DFT results

| compound | symmetry | method | bulk modulus [GPa] |
|---|---|---|---|
| Sr₂AlNbO₆ | P4/mmm, #123 | PBEsol | 177 |